aqueous ligand exchange [Al(H2O)6]³⁺ + C4H4O6²⁻ → [Al(C4H4O6)(H2O)4]⁺ + 2 H2O, ligand, in any protonation state: L-tartrate / ωB97M-V/SMD//B3LYP-D4 with no outer waters (remark: this method missed its lab check; the method's mean absolute error on like measurements is 8.1 log units) / binding constant expressed as log10 K at 25 °C 19.7 / standard Gibbs free energy of reaction at 25 °C -112.2 kJ mol⁻¹
[Sr(H2O)9]²⁺ + NO3⁻ = [Sr(NO3)(H2O)8]⁺ + H2O (aqueous), ligand, in any protonation state: nitrate / ωB97M-V/SMD//B3LYP-D4 with no outer waters (remark: this method missed its lab check; the method's mean absolute error on like measurements is 8.1 log units) / binding constant expressed as log10 K at 25 °C 0.0 / standard Gibbs free energy of reaction at 25 °C 0.0 kJ mol⁻¹